r2SCAN with semicore states predicts that an O atom (bonded to 4 In at 2.13 to 2.31 Å) in amorphous In-Zn mixed oxide with a molar In-to-Zn ratio of 5:1 (pristine, quenched model 5) (remark: such values missed their lab check; a learned potential made the glass) has a quadrupole coupling C_Q of ¹⁷O of 3.50 MHz.

DFT-HSE06 predicts that N on O's site with added H near the interface of amorphous SiO2 on amorphous InGaZnO4 (3.0 Å into the amorphous InGaZnO4 from interface 1) (remark: one site in one model; one charge is only metastable; the glass itself may hold the carrier; the passivant doesn't stay bonded at the defect; includes a wider rearrangement of the stack; an unsure charge correction; its depth differs with its charge; this method missed its lab check) has a transition level above valence band of amorphous InGaZnO4 (+5/+4) of 3.05 eV and a transition level above valence band of amorphous InGaZnO4 (+4/+3) of 3.03 eV.

DFT-r2SCAN predicts that a Ga atom (bonded to 5 O; 3.25 Å from the defect) at an O vacancy (charge +2; the missing O was bonded to 3 Ga; nearest metals Ga at 1.6 Å, Ga at 2.2 Å, Ga at 2.6 Å, Ga at 3.3 Å and Ga at 3.4 Å) in amorphous Ga-Zn oxide (Ga:Zn = 5:1) (remark: such values missed their lab check; a learned potential made the glass; includes a lasting rearrangement of the glass) has a quadrupole coupling C_Q of ⁷¹Ga of -26.6 MHz and a field-gradient asymmetry η of 0.58.

transition-state theory on PBEsol predicts that Zn/Rh(110) (single adatom) (remark: the same calculation in r2SCAN+rVV10 missed its lab check on barriers; the prefactor is assumed, and may be tenfold off) has a rate per path of exchange with a surface atom (25 °C) of 7.1e-05 s⁻¹, a rate per path of exchange with a surface atom (100 °C) of 0.15 s⁻¹, a rate per path of exchange with a surface atom (250 °C) of 870 s⁻¹ and a rate per path of exchange with a surface atom (400 °C) of 110000 s⁻¹.

RPBE//rev-vdW-DF2 predicts that the reaction H2* → 2 H* on Al-terminated γ-TiAl(110) precovered with 10.2 CH3 per nm² (periodic surface cell of 1.37 square nanometres) (remark: not checked against measurements; the surface itself rearranges; the layer rearranges into a lower form than its reference; the layer has a lower arrangement that the search missed; may include a further rebuilding of the surface) has a reaction energy (each species adsorbed separately) of -1.16 eV.

HSE06 ΔSCF on r2SCAN+rVV10 geometries gives an N atom (in C11H24HfN3; bonded to H, 2 C and Hf) of reacted HfCp(NMe2)3 (turned into C11H24HfN3 (with H from the slab, on O)) on β-Si3N4(0001) with 6.0 OH and 6.0 NH per nm² (coverage 0.67 per nm²) (remark: not checked against measurements; the surface is metastable, as it has a lower form; other products may be lower) a core-level N 1s binding-energy shift (relative to N bonded to 2 C and Hf in gaseous HfCp(NMe2)3, a mean over 3 such atoms) of 2.56 eV.

BEEF-vdW on rev-vdW-DF2 geometries predicts that an ordered monolayer of the alcohol C12H26O (R-OH → RO* + H*, R = dodecyl, H* on a surface anion) on bare tetragonal SrTiO3(001), TiO2-ended (4.95 molecules/nm², 3 per cell) (remark: not checked against measurements; protons moved, so the layer isn't quite the equation's product) has a reaction energy per molecule (from the uncoated surface and the gas, negative if favourable) of -1.79 eV.

HISS predicts that interstitial H near the interface of nitrided SiO2 on the polar faces of 4H-SiC (0.3 Å into the amorphous SiO2 from interface 2, the C face, (000-1), of 4H-SiC against nitrided SiO2, bonded to 1 N at charge +1, bonded to 1 C at charge -1) (remark: one site in one model; includes a wider rearrangement of the stack; its rebonding leaves an atom further out short of a bond; the same calculation in HSE06 missed its lab check) has a transition level above valence band of 4H-SiC (+1/-1) of 1.87 eV.

r2SCAN+rVV10 gives a surface O atom (bonded to Hf, and to Hf of the adsorbate; 0.7 Å above the adsorbate-free surface's top heavy atom) beside the adsorbed product of the step O-H* + (O)2Hf(NMe2)2* → (O)3Hf(NMe2)* + HNMe2 (earlier: Hf(NMe2)4 binds at O-H and loses NMe2 as HNMe2, then the grafted group loses NMe2 as HNMe2 to another O-H) on hydroxylated m-HfO2(001) at a bridging OH coverage of 7.6 nm⁻² (surface coverage 0.95 nm⁻²) (remark: the product may have lower forms) a bond length O-Hf of 2.01 Å and a bond length O-Hf (to the adsorbate) of 1.94 Å.

ωB97M-V/C-PCM//B3LYP-D4 predicts that H2SO5 oxidation of the Si–H bond of the Si model cluster SiH2(SiH3)–H in water (one-step oxidation by 1 molar preassociated etchant with 3 added explicit waters) (remark: this method missed its lab check; the change with temperature is unreliable; B3LYP-D4 and ωB97M-V disagree, so the saddle may be misplaced; probably too high, as this functional overestimates saddles with a long O-O bond) has a log10 of the Eyring rate per bond in s⁻¹ (80 °C, 1 mol/L of preassociated etchant) of -9.7 and a log10 of the Eyring rate per bond in s⁻¹ (130 °C, 1 mol/L of preassociated etchant) of -7.7.

DFT-r2SCAN predicts that interstitial F near the interface of amorphous HfO2 on amorphous InGaZn4O7 (0.0 Å into the amorphous InGaZn4O7 from interface 1, bonded to 2 Hf + 1 Zn at charge -1) (remark: one site in one model; shallow levels aren't counted; includes a wider rearrangement of the stack) has a stable charge across the gap of amorphous InGaZn4O7 of -1 e.

DFT-HSE06 predicts that the point defect Cr(In) in InAl3P4 in P-43m (ordered phase of the alloy) (remark: this method missed its lab check on levels) has an emission width at 300 K (hole capture at charge -1) of 0.27 eV.

one-shot HSE06 on r2SCAN+rVV10 orbitals and geometries gives a free-standing (101) film of 6 cation layers cut from tetragonal (P42/nmc) ZrO2 (indexed on a 3.6 × 3.6 × 5.2 Å cell, bare, doped with 1 Sn for Zr per 45 Å² cell, dopants in the outermost cation layer) (remark: not checked against measurements; the k-mesh can miss a band edge) an ionisation energy (face near the dopants) of 7.87 eV, an ionisation energy (far face) of 7.88 eV, an electron affinity (face near the dopants) of 2.92 eV, an electron affinity (far face) of 2.94 eV and a computed band gap (counting any surface states) of 4.95 eV.

ωB97M-V/C-PCM//B3LYP-D4 predicts that the SiHF2-SiH3 silicon model cluster with its Si-Si bond oxidized by H2O2 + F⁻ in aqueous solution (1 mol dm⁻³ preassociated etchant, 3 further water molecules treated explicitly, oxidation in more than one elementary step) (remark: this method missed its lab check) has a Gibbs energy barrier at 25 °C (largest rise from the reactants or any minimum reached first, even off the path) of 56.2 kJ/mol and a log10 of the Eyring rate per bond in s⁻¹ (25 °C, 1 mol/L of preassociated etchant) of 2.9.

DFT-HSE06 gives interstitial H near the interface of SiO2 on relaxed Si0.25Ge0.75(001) (0.4 Å into the Si0.25Ge0.75 from interface 1, bonded to 2 Si at charge +1, bonded to 1 Si at charge -1, Fermi level at the VBM of Si0.25Ge0.75, against H2 molecules) (remark: one site in one model; not checked against measurements) a formation energy (charge +1) of 0.71 eV and a formation energy (charge 0) of 1.44 eV.

rev-vdW-DF2 gives Si3H8* → SiH3SiH2* + SiH3* on CO-precovered (3.4 nm⁻²) Co/Si-terminated CoSi(100) (periodic surface cell of 1.17 square nanometres) (remark: not checked against measurements; it may split as it lands) a reaction energy (each species adsorbed separately) of -1.59 eV.

DFT-HSE06 predicts that the point defect Pd(Al) in aluminium nitride (charge +1, spin 1, about C3v symmetry, nucleus: N with 3 Al at 1.93 to 1.94 Å and 1 Pd at 2.00 Å, 2.0 Å from the atom with the most spin) has a principal ¹⁴N hyperfine value (smallest in size) of 2.49 MHz, a principal ¹⁴N hyperfine value (middle in size) of 2.49 MHz, a principal ¹⁴N hyperfine value (largest in size) of -3.10 MHz and a core-polarization part of the isotropic ¹⁴N hyperfine coupling of 0.21 MHz.

rev-vdW-DF2 predicts that the reaction Al(CH3CH(CH2)CH3)3Cl* → Al(CH3CH(CH2)CH3)3* + Cl* on Al/Ru-terminated RuAl(110) (remark: this method puts whole depositions too far uphill) has a reaction energy (each species adsorbed separately) of -0.92 eV.

DFT-HSE06 gives Mg on Si's site next to interstitial Cu in alpha-quartz SiO2 in P3221 (charge +2, spin 3/2, about C1 symmetry, nucleus: O with 1 Si at 1.68 Å and 1 Mg at 1.95 Å, with the most spin) a principal ¹⁷O hyperfine value (smallest in size) of 28.5 MHz, a principal ¹⁷O hyperfine value (middle in size) of 28.7 MHz, a principal ¹⁷O hyperfine value (largest in size) of -101 MHz and a core-polarization part of the isotropic ¹⁷O hyperfine coupling of 35.9 MHz.

harmonic transition-state theory on optB88-vdW//rev-vdW-DF2 predicts that ring-opening reaction of cyclo[C(CH2C)CHCHCHCH]* to adsorbed CHCHCHCHCCH2C over Ir(100) (remark: the same calculation in rev-vdW-DF2 missed its lab check on barriers) has a log10 of the forward rate constant in s⁻¹ (200 °C) of 1.2, a log10 of the forward rate constant in s⁻¹ (300 °C) of 3.2, a log10 of the forward rate constant in s⁻¹ (400 °C) of 4.7 and a log10 of the backward rate constant in s⁻¹ (300 °C) of 6.4.

DFT-HSE06 gives a Ta(Zr)-Sr(Zr) pair in m-zirconium(IV) oxide (charge -2, spin 1/2, about C1 symmetry, nucleus: Ta with 7 O at 1.95 to 2.27 Å, part of the defect and with the most spin) a net spin on the atom (in its Voronoi cell) of 0.638 electrons, a net s spin on the atom (in its PAW sphere) of 0.077 electrons, a net p spin on the atom (in its PAW sphere) of 0.001 electrons, a net d spin on the atom (in its PAW sphere) of 0.631 electrons and a net f spin on the atom (in its PAW sphere) of 0.001 electrons.

harmonic transition-state theory on r2SCAN+rVV10//rev-vdW-DF2 predicts that the formation of SiBr2* and Cl* from adsorbed SiBr2Cl on (010)-oriented ScSi with Sc/Si surface termination (Miller indices for c < a < b) (remark: the same calculation in rev-vdW-DF2 missed its lab check on barriers; the barrier may be too low, as DFT didn't follow the whole path) has a log10 of the forward rate constant in s⁻¹ (200 °C) of 11.1, a log10 of the forward rate constant in s⁻¹ (300 °C) of 11.3, a log10 of the forward rate constant in s⁻¹ (400 °C) of 11.5 and a log10 of the backward rate constant in s⁻¹ (300 °C, per site at unit coverages) of -0.3.

CCSD(T)//ωB97X-D3(BJ) predicts that the gas-phase dissociative electron attachment e⁻ + Al(NMe2)3 → Al(NMe2)2⁻ + NMe2 (remark: not checked against measurements) has a thermochemical threshold energy at 0 K of 2.80 eV.

harmonic transition-state theory on optB88-vdW//rev-vdW-DF2 predicts that Co(PF3)4(a) → Co(PF3)3(a) + PF3(a), CoSi2(110), Co/Si termination (remark: the same calculation in rev-vdW-DF2 missed its lab check on barriers) has a log10 of the forward rate constant in s⁻¹ (200 °C) of 6.3, a log10 of the forward rate constant in s⁻¹ (300 °C) of 7.1, a log10 of the forward rate constant in s⁻¹ (400 °C) of 7.7 and a log10 of the backward rate constant in s⁻¹ (300 °C, per site at unit coverages) of -16.0.

harmonic transition-state theory on RPBE//rev-vdW-DF2 predicts that CH3OH* decomposition to CH3O* and H* on the (0001) face of ruthenium carrying 2.5 acetylacetonate groups per square nanometer (1.59 nm² cell, acac: acetylacetonate) has a log10 of the backward rate constant in s⁻¹ (300 °C, per site at unit coverages) of -3.0.

rev-vdW-DF2 gives an ordered monolayer of the silanetriol C12H28O3Si (O-H* + R-Si(OH)3 → O-Si(OH)2R* + H2O, R = dodecyl) on hydroxylated α-Al2O3(1-102), with 4.1 terminal OH and 4.1 bridging OH per nm² (4.11 molecules per nm², 1 per cell) (remark: this kind of calculation missed its lab check; such tilts were far too large; the silanes aren't cross-linked; protons moved, so the layer isn't quite the equation's product) a tilt of the tails from the surface normal of 42 degrees.

r2SCAN+rVV10 gives initially bare m-WO3(001) after substitution of 5.5 O/nm² by 2 Cl per O removed (in-plane supercell area: 1.08 nm2) (remark: a rebuilt layer, which a real surface needn't reach; from a provisional projection) a mean ICOHP of the intact back bonds to O before the modification (lifted surface W bonded to 5 Cl of the added atoms) of -7.22 eV and a mean ICOHP of the intact back bonds to O after the modification (lifted surface W bonded to 5 Cl of the added atoms) of -9.91 eV.

RPBE//rev-vdW-DF2 predicts that the reaction TiI* + H* → Ti* + HI* on Si/Ti-terminated Ti5Si3(0001) (remark: this method puts whole depositions too far uphill; the program warned about an electronic state) has a reaction energy (each species adsorbed separately) of 3.09 eV.

LC-ωPBE-D3(BJ)/SMD//B3LYP-D4 gives the aqueous cleavage of the Si-O bond of Si(OSiH3)F2-OSiH3 (a cluster model of SiO2) by acid hydrolysis with H3O⁺ (1 further explicit water, etchant at 1 mol/L, associative path) (remark: this method missed its lab check; the change with temperature is unreliable; with so few waters the barrier may be far off) a log10 of the Eyring rate per bond in s⁻¹ (80 °C, 1 mol/L of etchant) of -4.0 and a log10 of the Eyring rate per bond in s⁻¹ (160 °C, 1 mol/L of etchant) of -2.5.

TASK predicts that Ga on Si's site near the interface of SiO2 on the polar faces of GaN (5.7 Å into the amorphous SiO2 from interface 2, the N face, (000-1), of GaN against SiO2, at a site bonded to 4 O) (remark: one site in one model; the same calculation in HSE06 missed its lab check) has a transition level above valence band of GaN (0/-1) of 0.05 eV.

optB88-vdW on rev-vdW-DF2 geometries gives an ordered monolayer of the amine C18H39N (R-NH2 → RNH2*, R = octadecyl) on clean ZrN(100) (3.18 molecules/nm², 1 per cell) (remark: this kind of calculation missed its lab check; such changes were mostly too negative; noisy by about 0.05 eV; its size may be too small, as electrons can leak through the layer) a change in work function on coating of -1.06 eV.

DFT-r2SCAN predicts that an O(i)-Zr(Y) pair in C-type yttrium sesquioxide (charge -2, C1 symmetry, local vibrational mode: the highest of 2, mainly a stretch of Zr-O) (remark: its lab check passed, but had no case like this) has an isotope shift of the harmonic wavenumber (¹⁸O in place of ¹⁶O at the defect's O) of -11.7 cm-1.